Calculated properties

Crystal, Case, Functional, Remark, Energy change of the conversion reaction [eV]
clean (100) surface of CoO, "reaction Co* + BF3(g) → [1 B in Co's place, with 1 F adsorbed]* + CoF2(g) at a top Co atom (originally bonded to 5 O), 1.42 nm² supercell", HSE06-D3(BJ)//r2SCAN+rVV10, not checked against measurements, 2.42